DFT results

Task: estimate the transition-state theory on HSE06-D3(BJ)//r2SCAN+rVV10 result for the etch step (*CH2)(*O)2SiF + HCl(g) → (*O)2SiClF + *CH3 (HCl breaking the Si-C back bond; CH2 in place of one of the site's O neighbours) on α-cristobalite SiO2(101) with 4.9 single silanols per nm² (1.63 nm² cell) (remark: r2SCAN+rVV10 missed its lab check on barriers).
Answer: lg(r/s⁻¹) per free surface site at 25 °C, starting from the gas at a pressure of 1 Torr -30.4, lg(r/s⁻¹) per free surface site at 250 °C, starting from the gas at a pressure of 1 Torr -16.2, lg(r/s⁻¹) per free surface site at 600 °C, starting from the gas at a pressure of 1 Torr -8.6, lg(k/s⁻¹) at 25 °C, reactant already adsorbed -28.1, lg(k/s⁻¹) at 250 °C, reactant already adsorbed -10.8 and lg(k/s⁻¹) at 600 °C, reactant already adsorbed -1.6

Q: What does DLPNO-CCSD(T)/CBS//B3LYP-D4 plus ωB97M-V/SMD solvation give for Si-O bond breaking by HF(aq) plus H₃O⁺(aq) in SiO₂ modeled as a Si(OH)F₂-OSiH₃ cluster (3 further explicit waters, etchant at 1 mol/L, its parts already together, associative path) (remark: this method missed its lab check)?
A: The overall free-energy barrier ΔG‡ (25 °C, largest climb from the reactants or any earlier minimum) is 53.6 kJ mol⁻¹ and the log10 of the pseudo-first-order Eyring rate constant per bond in s⁻¹ at 25 °C and 1 mol/L preassociated etchant is 3.4.

Task: estimate the r2SCAN on r2SCAN+rVV10 geometries result for a free-standing (101) slab of polar orthorhombic (Pca21) ZrO₂ with 8 cation layers (polar axis c, 1×2 cell, with 1 × (F⁻ added on the positive face and O replaced by F on the negative face) per 74 Å² cell) (remark: not checked against measurements; includes the effect of the field from its faces' net charge).
Answer: area-normalized excess energy ΔE/2A (average of both faces, relative to the crystal and free HF and H₂O at 0 K) 1.369 J m-2, relative energy (references: monoclinic P21/c bulk, free HF and free H₂O, 0 K) 445.9 meV per cation and ΔE per added surface charge pair vs. the bare slab (HF consumed, H₂O released, ΔE < 0 is favorable) -4.930 eV

Q: What does optB88-vdW//rev-vdW-DF2 give for BHF₂* on Ir(211) (remark: the same calculation in rev-vdW-DF2 missed its lab check; some starts fell apart, so it may be short-lived)?
A: The surface binding energy of the adsorbate, E_b (negative if bound) is -0.29 eV and the formation energy referenced to gas-phase HF, BH₃ and H₂ is -3.29 eV.

Task: estimate the TASK on r2SCAN geometries result for Si-doped ZnO (P63mc, 2.78% of Zn sites substituted, 1.2×10²¹ cm⁻³) (periodic array of neutral dopants, at the undoped r2SCAN lattice, no spin-orbit coupling) (remark: not checked against measurements).
Answer: Fermi velocity relative to that of the undoped band, corrected for supercell zone folding 0.99, fraction of spectral weight remaining in the unfolded band at the Fermi surface (FS) 96 %, contribution of silicon orbitals to the band on the Fermi surface (FS) 0.7 % and projection of the pristine host band onto the atom the dopant replaces, at the Fermi surface 1.2 %

Q: What does PBE0-D3(BJ) give for the gas-phase reaction GaBr3 + H2S → GaBr2(SH) + HBr?
A: The modulus of the imaginary harmonic frequency of the transition structure is 196 cm^-1, the interatomic distance between sulfur and hydrogen in the transition state, for the bond that breaks is 1.904 Å, the interatomic distance between gallium and bromine in the transition state, for the bond that breaks is 2.674 Å, the TS Br-H bond distance (bond being made) is 1.558 Å and the TS Ga-S bond distance (bond being made) is 2.278 Å.

Q: What does HSE06 on r2SCAN geometries give for an O atom (bonded to 4 In at 2.07 to 2.18 Å) in indium gallium oxide (amorphous, 2 In per 1 Ga) (defect-free, quenched sample 1) (remark: such values missed their lab check; a learned potential made the glass)?
A: The ¹⁷O QCC (C_Q) is -2.44 MHz.

Task: estimate the ωB97M-V//ωB97X-D3(BJ) result for gaseous Si(NEt2)(OMe)3 (name: (diethylamino)trimethoxysilane).
Answer: N 2p weight in the hole orbital created by vertical ionization 69 %, C 2p weight in the hole orbital created by vertical ionization 12 %, H 1s weight in the hole orbital created by vertical ionization 8 %, O 2p weight in the hole orbital created by vertical ionization 5 % and RMS radius of the orbital vacated by vertical ionization 1.6 Å

Q: What does LAK on r2SCAN geometries give for an In atom (bonded to 5 O at 2.09 to 2.36 Å) in amorphous In-Ga-Zn oxide (In:Ga:Zn = 5:1:6) (defect-free, quenched sample 3) (remark: such values missed their lab check, which had only other elements; a learned potential made the glass)?
A: The ¹¹⁵In nuclear quadrupole coupling constant (C_Q) is 215 MHz.

Q: What does GGA-PBEsol give for the band of the antisymmetric deformation of CH3 bonded to N (mixed with the antisymmetric deformation of CH3 bonded to C; scissor of CH2 bonded to C and N; 10 modes per cell) at the reacting site after the step Hf(NEtMe)4 → Hf(NEtMe)3* + NEtMe* on Si(100)-p(2×2) (clean, buckled dimers) (1.2 nm² cell) (remark: not checked against measurements; the product may have lower forms)?
A: The per-cell infrared absorption intensity for light polarized normal to the surface is 13 km/mol.

Q: What does one-shot HSE06 on r2SCAN+rVV10 orbitals and geometries give for a freestanding HfO₂ membrane with (100) faces and 6 cation layers, derived from the tetragonal P42/nmc polymorph (indexed on a 3.6 × 3.6 × 5.2 Å cell, bare) (remark: not checked against measurements; the film left that phase as it relaxed, and what it became depends on the search; the k-mesh can miss a band edge)?
A: The ionisation energy (mean of both faces) is 6.74 eV, the electron affinity averaged over both surfaces is 1.30 eV and the calculated band-gap energy (counting any surface states) is 5.44 eV.

Q: What does ωB97X-D3(BJ) give for gaseous SeHI (name: hydridoiodoselenium)?
A: The interatomic distance d(Se-H) is 1.464 Å, the interatomic distance d(Se-I) is 2.484 Å and the H–Se–I valence angle is 94 degrees.

Q: What does binary-encounter-Bethe (BEB) theory on Hartree-Fock orbitals with an ωB97M-V threshold give for gaseous Li(MeCp) (name: (methylcyclopentadienyl)lithium) (remark: not checked against measurements)?
A: The k_iz (Maxwellian, T_e = 2 eV) is 1.2e-15 m³/s, the k_iz (Maxwellian, T_e = 3 eV) is 6.4e-15 m³/s, the k_iz (Maxwellian, T_e = 5 eV) is 3e-14 m³/s and the k_iz (Maxwellian, T_e = 10 eV) is 1.3e-13 m³/s.

Task: estimate the ωB97X-D3(BJ) result for gaseous SnMe3Cl⁻ (doublet, anion of: chlorotrimethyltin).
Answer: largest C–Sn–Cl bond angle 163 degrees

Task: estimate the B2GP-PLYP-D3(BJ)//ωB97X-D3(BJ) result for electron-impact ion-pair formation from gas-phase AlFCl₂ giving AlFCl⁺ and Cl⁻ (remark: not checked against measurements).
Answer: thermodynamic energy threshold E_thr at 0 K 9.59 eV

Task: estimate the r2SCAN+rVV10//rev-vdW-DF2 result for the reaction (CH3)3CNH* → (CH3)3CN* + H* on Mo/Si-terminated tetragonal MoSi2(110) (remark: not checked against measurements).
Answer: reaction energy with each species adsorbed separately -0.69 eV